DFT results

Compound	Space group	Case	Method	Remark	Result
Be-Nb compound Be$_{3}$Nb	R-3m, #166	vanadium replacing niobium (16-fold site), substituted fraction x = 1/12	HISS	-	density of states within about 0.4 eV of the Fermi level 0.209 states/eV per atom
(010) La$_{6}$P$_{5}$S surface	C2/m, #12	6.3 Å thick film	optB88-vdW	-	work function 3.0 eV
ZrTeS$_{4}$	P2/m, #10	ultrathin sheet, number of layers: 4	r²SCAN+rVV10	-	ionization energy 6.1 eV
TlInAl2Po4	I422	-	WC	doubtful: it includes the strain energy of another functional's geometry	energy of mixing from TlAlPo2 and InAlPo2 in the I4/mcm structure 1.070 meV/atom
Y-Pd-In compound Y$_{3}$Pd$_{2}$In$_{3}$	P31m, #157	-	DFT-PBEsol	-	density of states within about 0.4 eV of the Fermi level 0.588 states/eV per atom
(100) NpAsTe surface	P4/nmm, #129	4.1 Å thick film	DFT-r2SCAN	-	net moment 1.3 μB/atom
cesium titanium telluride CsTiTe$_{2}$	C2/c, #15	-	DFT-r2SCAN	-	elastic Debye temperature 111.2 K
W$_{2}$Ta$_{2}$S$_{7}$Se	Cm, #8	ultrathin sheet, 1 monolayer	r²SCAN+D3(BJ)	-	computed smallest direct gap 0.320 eV
Sc4TiAs5	I4/m	-	PET-OMat-S (machine-learned potential)	-	elastic constant C44 36.73 GPa; Poisson's ratio (Hill average) 0.255; longitudinal speed of sound in a polycrystal 5.653 km/s; transverse speed of sound in a polycrystal 3.244 km/s; elastic Debye temperature 395.7 K
In4NPAs2	P-42m	neutral N vacancy, 32-atom cell	DFT-r2SCAN	-	density of states within about 0.4 eV of the Fermi level 0.138 states/eV per atom
(10-10) Y$_{3}$AsS$_{2}$ surface	P-3m1, #164	10.2 Å thick film	SOGGA	doubtful: it includes the strain energy of another functional's geometry	surface energy 1.4 J/m2
VAu6Cu	Pmmm	neutral Au vacancy (site 2 of 4), 32-atom cell	N12	-	density of states within about 0.4 eV of the Fermi level 0.717 states/eV per atom; net spin moment of the cell 0.000 μB; largest spin moment on one atom 2.349 μB
GeSeTe	Pmm2	-	DFT (LDA)	-	volume 27 Å³/atom
Ti2Sn	Pnma	(001) surface, 8.6 Å film	DFT-PBEsol	-	density of states within about 0.2 eV of the Fermi level 1.323 states/eV per atom
In3Ga3SSe5	-	Ge substituting for Ga (next to 1 In, 2 S and 1 Se) in a sheet, 1 in 9	DFT (LDA)	doubtful: it includes the strain energy of another functional's geometry	substitution energy 1.5 eV
rock-salt InN	-	F$_\text{N}$, with 12.5% fluorine	DFT-PBEsol	-	computed gap between filled and empty levels 0.000 eV